{"compound": "Cd₃Cl₈Sn", "space_group": "R3̄m", "method": "r2SCAN+rVV10", "electron affinity of an isolated layer [eV]": 3.63, "monolayer thickness excluding van der Waals radii [Å]": 2.95, "relaxation strain of the exfoliated layer [%]": -0.5, "interlayer spacing in the crystal [Å]": 5.79, "d_min (interlayer, atom to atom) [Å]": 3.59}
{"compound": "orthorhombic SbZn", "system": "Sn_Sb center", "method": "r2SCAN with HSE06 band edges", "acceptor level (0/-) above Ev [eV]": 0.00, "acceptor level (0/-) below Ec [eV]": 0.62}
{"compound": "AlN", "system": "nearest-neighbor Ca_Al–Ga_Al pair", "method": "HSE06", "donor level (+/0) above Ev [eV]": 0.47, "donor level (+/0) below Ec [eV]": 5.13, "acceptor level (0/-) above Ev [eV]": 1.08, "acceptor level (0/-) below Ec [eV]": 4.52}
{"compound": "ClNa₃O", "space_group": "Pm3̄m", "system": "Mg_Na center", "method": "r2SCAN with HSE06 band edges", "remark": "further charges may be stable", "donor level (+/0) above Ev [eV]": 3.56, "donor level (+/0) below Ec [eV]": 0.02}
{"compound": "MgS₃Zn₂", "space_group": "Imm2", "system": "Znᵢ center", "method": "r2SCAN with HSE06 band edges", "number of unpaired electrons in the +2 charge state": 0.00, "number of unpaired electrons in the +1 charge state": 1, "number of unpaired electrons in the 0 charge state": 0.00}
{"compound": "K3DyAs2S8", "space_group": "C2/c", "system": "(110) surface, ending in K over As, from the bulk band edges", "method": "HSE06", "remark": "4f levels left out", "electron affinity [eV]": 3.4}
{"compound": "MgHg2S3", "space_group": "Imm2", "system": "N on S's site, site 2b at 0 0.5 0.27", "method": "r2SCAN+rVV10 with HSE06 band edges", "remark": "further charges may be stable", "triple donor level (3+/2+) above Ev [eV]": 0.33, "triple donor level (3+/2+) below Ec [eV]": 1.20, "transition level (2+/-) above Ev [eV]": 0.45, "transition level (2+/-) below Ec [eV]": 1.09}
{"compound": "tetragonal NbO₄Y", "space_group": "I4₁/a", "system": "Co_Nb center", "method": "r2SCAN with HSE06 band edges", "remark": "further charges may be stable", "PL FWHM (300 K, electron capture, initial charge -1) [eV]": 0.62}
{"compound": "Al₂B₂CoMn₂(001)", "space_group": "Cmmm", "system": "half a layer of Mn₂Co termination above Al₂B₂", "method": "r²SCAN", "magnetic moment within the atomic spheres of the uppermost Mn atoms [μB]": 3.42, "magnetic moment within the atomic spheres of the uppermost Co atoms [μB]": 1.73}
{"compound": "CaF2", "space_group": "Fm-3m", "system": "interstitial H, in the growth that favours it most", "method": "r2SCAN with HSE06 band edges", "defect formation energy at the valence band maximum (q = +1) [eV]": -2.76, "defect formation energy at the valence band maximum (q = 0) [eV]": 3.21, "defect formation energy at the valence band maximum (q = -1) [eV]": 8.95}
{"compound": "BeTe", "space_group": "F4̄3m", "system": "Li_Be center, at the allowed chemical potentials that minimize its formation energy", "method": "r2SCAN with HSE06 band edges", "defect formation energy at the valence band maximum (q = 0) [eV]": 1.36, "defect formation energy at the valence band maximum (q = -1) [eV]": 1.49}
{"compound": "Cd₅S₄Te", "space_group": "I4̄m2", "system": "self-trapped electron polaron", "method": "r2SCAN+rVV10", "remark": "no self-trapped carrier was found", "self-trapping energy EST [eV]": 0.00}
{"compound": "galena (PbS)", "space_group": "Fm-3m", "system": "Bi on Pb's site, in the growth that favours it most", "method": "r2SCAN+rVV10 with HSE06 band edges", "remark": "further charges may be stable", "midgap formation energy [eV]": 0.01}
{"compound": "Ge₂Hf₃", "space_group": "P4/mbm", "system": "dilute Ga impurity", "method": "r²SCAN", "remark": "it replaces Ge", "solution energy at the solubility limit [eV]": 0.10, "solute-induced volume change [Å³ per solute atom]": 0.7}
{"compound": "Ge", "system": "vanadium diffusing interstitially, q = +2, unpaired electrons: 3", "method": "RPA+ on r2SCAN's orbitals", "remark": "r2SCAN's gap at that k-point is only 0.47 eV in one structure, and the RPA is unsure at small gaps", "migration energy for three-dimensional diffusion [eV]": 1.03}
{"compound": "V2B3", "space_group": "Cmcm", "system": "(110) surface, ending in V over V and B", "method": "r²SCAN", "perpendicular relaxation of the outermost vanadium atoms away from the slab's central plane [Å]": -0.19}
{"compound": "Ge₃Mo₅", "space_group": "I4/mcm", "system": "dilute Zr impurity", "method": "r²SCAN", "remark": "it replaces Mo; with a chemical potential of -0.16 eV for the replaced atom", "solution energy relative to the elemental solute [eV]": -1.43}
{"compound": "chalcopyrite AgGaS₂", "system": "Agᵢ center", "method": "HSE06", "donor level (+/0) above Ev [eV]": 2.22, "donor level (+/0) below Ec [eV]": 0.03}
{"compound": "tetragonal Ba₂Cu₃O₆Y(103)", "system": "O termination above O and O", "method": "r²SCAN", "perpendicular relaxation of the outermost oxygen atoms away from the slab's central plane [Å]": -0.56}
{"compound": "Sc4IrZnGa2", "space_group": "R-3m", "system": "(10-11) surface, ending in half a plane of Zn over Sc", "method": "r²SCAN", "vacuum work function [eV]": 3.6}
{"compound": "O₂₄TiV₁₅", "space_group": "P1", "method": "r²SCAN", "calculated E_gap [eV]": 0.0}
{"compound": "minrecordite C₂CaO₆Zn", "system": "Nd_Ca center, at the allowed chemical potentials that minimize its formation energy", "method": "r2SCAN with HSE06 band edges", "defect formation energy at the valence band maximum (q = +1) [eV]": -2.25, "defect formation energy at the valence band maximum (q = 0) [eV]": 2.94, "defect formation energy at the valence band maximum (q = -1) [eV]": 7.87}
{"compound": "CN₂Zn", "space_group": "I4̄2d", "system": "Li_Zn center", "method": "r2SCAN with HSE06 band edges", "remark": "further charges may be stable", "no-phonon line energy for electron trapping by the defect in charge state 0 [eV]": 3.81, "relaxation energy E_rel (electron capture, initial charge 0) [eV]": 0.85, "mean energy of the phonons coupled to electron capture by a center of charge 0 [meV]": 44, "lower bound to the Huang-Rhys S factor for electron capture at a centre in charge state 0": 19.2, "classical barrier for nonradiative electron capture in the 0 charge state [eV]": 2.55, "PL band maximum ħω_max for radiative capture of a CBM electron in charge state 0 [eV]": 2.95}
{"compound": "Ni", "space_group": "Fm-3m", "system": "(110) surface, ending in Ni over Ni", "method": "r²SCAN", "perpendicular relaxation of the outermost nickel atoms away from the slab's central plane [Å]": -0.09}
{"compound": "HfO2", "space_group": "Pca21", "system": "Zr on Hf's site next to interstitial H", "method": "PBE0", "binding energy for (Zr_Hf–Hᵢ)⁺ from Zr_Hf⁰ + Hᵢ⁺ (isolated defects minus complex) [eV]": 0.01, "binding energy for (Zr_Hf–Hᵢ)⁻ from Zr_Hf⁰ + Hᵢ⁻ (isolated defects minus complex) [eV]": 0.06}
{"compound": "pyrite-type Se₂Zn(110)", "system": "Se termination above Zn₂Se₂, from the bulk band edges", "method": "r²SCAN", "valence band maximum below the vacuum level [eV]": 5.2}
{"compound": "Ba₃O₉Sc₄(011̄2)", "space_group": "R3̄m", "system": "BaO termination above O, from the bulk band edges", "method": "HSE06", "electron affinity [eV]": -0.1}
{"compound": "corundum Al₂O₃", "system": "calcium diffusing interstitially, q = +2", "method": "r²SCAN", "remark": "this method missed its lab check", "migration energy for three-dimensional diffusion [eV]": 3.19}
{"compound": "CdPSb", "space_group": "C2", "system": "V_Sb center", "method": "HSE06", "donor level (+/0) above Ev [eV]": 0.71, "donor level (+/0) below Ec [eV]": 0.00}
{"compound": "B₄BaBi₂O₁₀", "space_group": "P2₁/c", "system": "self-trapped electron polaron", "method": "r²SCAN", "self-trapping energy EST [eV]": 0.56, "trap level below the conduction band edge [eV]": 1.79, "lattice distortion energy [eV]": 1.23, "hopping activation energy Ea [eV]": 0.41}
{"compound": "Al(HPO₄)(H₂PO₄)·H₂O", "space_group": "P2₁/c", "method": "r2SCAN+rVV10", "E_exf [meV Å⁻²]": 41.6, "energy per atom required to isolate a layer from the bulk [meV/atom]": 52, "exfoliation energy of the unrelaxed monolayer [meV Å⁻²]": 62.5, "monolayer ionization energy [eV]": 7.18, "electron affinity of an isolated layer [eV]": 0.97}
{"compound": "Sc₂Te₀.₇₅S₂.₂₅", "space_group": "Fddd", "system": "random substitutional alloy", "method": "r2SCAN+rVV10", "mean separation between nearest-neighbor scandium and tellurium atoms [Å]": 2.87, "mean separation between nearest-neighbor scandium and sulfur atoms [Å]": 2.60}